First-principles data

At the r2SCAN+D3(BJ) level, SbScSeTe2 (No. 12) shows a directionally averaged hole effective mass (harmonic mean) of 0.398 m₀. According to mBEEF, an In dopant on a Cu site (InCu) (site 1 of 2) in kesterite-type CZGeS (1 out of 8) (remark: doubtful: it includes the strain energy of another functional's geometry) has a substitution energy E_sub of 2.1 eV. According to PBEsol, neutral Se on the Sb site (SeSb) (site 1 of 2) in K2Sb2SeTe3 (No. 1) (32-atom cell, μi = μi(pure element)) has a formation enthalpy of 1.1 eV. At the PET-MAD-S 1.6 (machine-learned potential) level, scandium niobium boride (Sc2NbB6) (No. 191) shows a G_VRH of 190.1 GPa, a modulus of elasticity (Hill average) of 422.7 GPa, an elastic tensor component C11 of 440.8 GPa, an elastic tensor component C12 of 7.36 GPa, an elastic tensor component C13 of 95.70 GPa and an elastic tensor component C33 of 354.4 GPa. According to HSE06, a neutral Al interstitial (Al_{i}) in La2AgAl7 intermetallic (No. 115) (30-atom cell, μi = μi(pure element)) (remark: doubtful: it includes the strain energy of another functional's geometry) has a formation enthalpy of 2.9 eV. According to LDA, calcium zinc nitride (Ca3ZnN) (No. 221) has a density of states within about 0.4 eV of the Fermi energy of 0.651 states/eV per atom. At the r2SCAN+rVV10 level, a (110)-oriented surface of rubidium rhodium cobalt sulfide (Rb2RhCo2S4) (No. 69) (4.9 Å thick) shows a max. atomic spin moment ms of 1.924 μ_B. At the LDA level, a neutral Ga-on-P antisite (site 1 of 2) in Ga3Al3N4P2 (P3m1) (36-atom cell, from the pure elements) (remark: doubtful: it includes the strain energy of another functional's geometry) shows a formation enthalpy of 1.5 eV. At the PBEsol level, Cu3Au-type InPt3 shows a density of states within about 0.2 eV of the Fermi energy of 0.756 states/eV per atom and an average Fermi velocity of 3.936 10⁵ m/s. According to PBEsol, B2AsP (P-4m2) has a highest phonon frequency at q = 0 for the cell used in the calculation of 766.6 cm-1 and an energy of mixing ΔE_mix (reference states: BP and BAs, both in space group F-43m) of 15.06 meV atom⁻¹. At the HSE06 level, a (100)-oriented surface of Na2O4RbSb (No. 121) (11.9 Å thick) shows a theoretical Eg^dir of 4.178 eV. At the HSE06 level, the (10-11) surface of Ti7Cr6 (R-3m) (4.1 Å film) shows a theoretical bandgap of 0.0 eV. At the LDA level, a (100)-oriented surface of TaW4 intermetallic (No. 87) (17.8 Å thick) shows a work function of 4.6 eV. At the r2SCAN level, Co5Cu2 intermetallic (No. 166) shows a formation energy of 0.1 eV per atom. At the PBEsol level, a (010)-oriented surface of titanium tungsten cobalt germanide (Ti2WCo3Ge3) (No. 38) (10.5 Å thick) shows a density of states within about 0.2 eV of the Fermi energy of 0.890 states/eV per atom, a spin polarisation in the vicinity of the Fermi level of -15.60 % and a max. atomic spin moment ms of 0.975 μ_B. At the HSE06 level, a Si dopant on an Al site (SiAl) in Sc3Zn8Al intermetallic (No. 160) (1 out of 4) shows a density of states within about 0.4 eV of the Fermi energy of 0.446 states/eV per atom.